| formula | case | functional | remark | lowest principal value of the elastic dipole (positive if it expands the crystal) (charge 0) [eV] | middle principal value of the elastic dipole (positive if it expands the crystal) (charge 0) [eV] | highest principal value of the elastic dipole (positive if it expands the crystal) (charge 0) [eV] |
|---|---|---|---|---|---|---|
| rock-salt magnesium oxide | substitutional lithium impurity at the magnesium site next to a substitutional lithium impurity at the magnesium site, lowest formation energy configuration for each q | DD-r2SCAN | the supercell may bias an open shell's anisotropy; not checked against measurements | -2.4 | 0.0 | 7.6 |